{"formula": "OV⁰ in 3C-SiC with back C at (+1.4, +1.4, −0.6)% strain", "xc": "r2SCAN with broken-symmetry determinants", "singlet-minus-triplet energy difference [eV]": 0.10}
{"formula": "NV⁻ defect in diamond containing 3.55% carbon-13 and strained by (−1.8, −1.8, −1.8)%", "xc": "r2SCAN broken-symmetry total energies", "singlet-minus-triplet energy difference [eV]": 0.30}